Simulation summary

Formula; Case; Method; Remark; ΔBE(O 1s) relative to the O mean in the defect-free film [eV]
amorphous phase of InGaZnO4 (270 K/ps quench); O atom (neighbours Ga at 1.83 Å (which has 4 O), Ga at 1.84 Å (4 O), In at 2.17 Å (5 O)), defect-free, melt-quenched sample 6; r2SCAN ΔSCF; "not checked against measurements; a learned potential made the glass"; 0.46